Calculated properties

- Co6InAs4 (P-6m2): DFT (r2SCAN) (remark: metallic, and in good metals electrons carry most of the heat) bulk-to-shear modulus ratio 2.84, longitudinal wave speed c_L 4.94 km/s, shear wave velocity 2.42 km/s, average acoustic velocity 2.72 km/s, characteristic Debye temperature Θ 342 K, minimum lattice thermal conductivity κ_min 0.97 W m-1 K-1
- PuRhBi (Pnma): DFT (r2SCAN) largest on-site spin moment (sphere-integrated) 4.85 μB, energy of the lowest competing magnetic order relative to the lowest altermagnetic order -29 meV per magnetic atom
- Mg2IrZn (Cmcm): DFT (r2SCAN) shear modulus 48.4 GPa, E 124 GPa, Poisson's coefficient ν 0.28, density ρ 7.69 g/cc, inverse volume compressibility 92.6 GPa, elastic anisotropy (universal index) 0.42
- KNaZrCl6 (P-31c): r2SCAN+rVV10 computed E_g 4.22 eV
- NiInF6 (P-1): hybrid DFT (HSE06) largest unsigned sphere-projected magnetic moment among nickel sites 0.86 μB
- BaCa(HPO4)2 (P21/c): DFT (r2SCAN) computed E_g 6.21 eV
- Mg3PtCu2 (P-3m1): DFT (r2SCAN) enthalpy of formation -0.37 eV per atom
- V2Ni5Ru (Pbam), 99Ru Mössbauer parameters: DFT (r2SCAN) isomer shift (IS) at the Ru site relative to Ru metal 0.09 mm/s, nuclear quadrupole coupling constant of ruthenium -0.52 mm/s, principal EFG component V_zz at the Ru site -6.73 ×10²¹ V/m², η of the EFG at Ru 0.15